DFT results

With ωB97M-V/SMD//B3LYP-D4, we obtain for Sn–O bond cleavage in Sn(OH)₃-OSn(OH)₃ (a cluster model of SnO₂) by HF₂⁻ in aqueous solution (no additional explicit H2O molecules, 1 mol/L etchant, path in which the incoming group first binds to the metal) (remark: this method missed its lab check; the change with temperature is unreliable; the metal has fewer neighbors than in many solids, so may react far more easily than its film; the metal may hold too few waters; with so few waters the barrier may be far off; ωB97M-V's barriers on metals are below measured ones; forms with a further bridge, which can be much lower, were left out) a largest free energy barrier at 80 °C measured from the reactants or any preceding minimum of 53.1 kJ/mol and a log₁₀(k_TST/s⁻¹) per bond (80 °C, [etchant] = 1 M) of 5.0.
With ωB97M-V/SMD//B3LYP-D4, we obtain for In-N bond breaking by HF(aq) plus H₃O⁺(aq) in InN modeled as an In(OH)₂(H₂O)-NHIn(OH)₂(H₂O) cluster (microsolvated by 3 additional H2O, c(preassociated etchant) = 1 mol/L, entering ligand first adds to the metal center) (remark: this method missed its lab check; the change with temperature is unreliable; the metal has fewer neighbors than in many solids, so may react far more easily than its film; the metal may hold too few waters; ωB97M-V's barriers on metals are below measured ones; forms with a further bridge, which can be much lower, were left out) a largest free energy barrier at 80 °C measured from the reactants or any preceding minimum of 81.0 kJ/mol and a base-10 logarithm of the per-bond Eyring rate in s⁻¹ at 80 °C and a pre-associated etchant concentration of 1 mol L⁻¹ of 0.9.
Calculations on the breaking of the Si-O bond in a cluster model of SiO₂, Si(OH)₂F-OSi(OH)₃, on reaction with H₃PO₄ in the aqueous phase (microsolvated by 2 extra waters, 1 mol/L etchant, associative route) with ωB97M-V/SMD//B3LYP-D4 (remark: this method missed its lab check; the change with temperature is unreliable) yield a largest free energy barrier at 80 °C measured from the reactants or any preceding minimum of 61.0 kJ/mol, a log₁₀(k_TST/s⁻¹) per bond (80 °C, [etchant] = 1 M) of 3.8, a largest free energy barrier at 160 °C measured from the reactants or any preceding minimum of 78.8 kJ/mol and a log₁₀(k_TST/s⁻¹) per bond (160 °C, [etchant] = 1 M) of 3.5.
With ωB97M-V/SMD//B3LYP-D4, we obtain for the aqueous cleavage of the Si-O bond of Si(NH2)2(OH)-OSiH3 (a cluster model of silicon oxynitride) by H2F3⁻ (3 further explicit waters, etchant at 1 mol/L, associative path) (remark: this method missed its lab check; the change with temperature is unreliable; probably overstates the barrier, as another protonated group would leave first) a largest free energy barrier at 80 °C measured from the reactants or any preceding minimum of 97.3 kJ/mol and a log₁₀(k_TST/s⁻¹) per bond (80 °C, [etchant] = 1 M) of -1.5.